Calculated properties

At the DFT-PBEsol level, tetragonal Mg2GdLi (I4/mmm) shows a net spin moment of 0.0 μ_B/atom.

At the DFT-PBEsol level, trigonal Cs2NaMnH6 (P-3m1) (spins 120° spiral) shows a net spin moment of 0.0 μ_B/atom.

According to DFT-r2SCAN, Fe2Co3In (C2/m) has a net spin moment of 1.8 μ_B/atom.

According to DFT-PBEsol, orthorhombic ZrMnPt2 (Pmmm) (-1% biaxial strain in the (001) plane) (remark: not the ground state) has a net spin moment of 0.0 μ_B/atom.

According to DFT-PBEsol, tetragonal Sr3TiFe2O9 (P4/mmm) (+1.6% uniaxial strain along [110], other dimensions held) has a net spin moment of 0.4 μ_B/atom.

At the rSCAN level, trigonal Nb2Co (P-3m1) (on the lattice of Nb2Ru) shows a net spin moment of 0.5 μ_B/atom.

According to DFT-r2SCAN, monoclinic Pt5CoCu4Bi2 (Cm) has a net spin moment of 0.2 μ_B/atom.

At the PBE0-1/3 level, monoclinic Na3Mn2BiO6 (C2/m) (at 15 GPa) shows a net spin moment of 0.0 μ_B/atom.

At the DFT-HSE06 level, rhombohedral CaNi4O8 (R-3m) shows a net spin moment of 0.2 μ_B/atom.

According to DFT-PBEsol, tetragonal Sr2FeIr4Ge3 (P-4m2) (on the lattice of Ca2FeIr4Ge3) has a net spin moment of 0.3 μ_B/atom.

At the DFT-r2SCAN level, LaCr2Si2 (I4/mmm) shows a net spin moment of 0.0 μ_B/atom.

At the PBE0 level, layered lithium chromite (spins alternating (10-11) planes) shows a net spin moment of 0.0 μ_B/atom.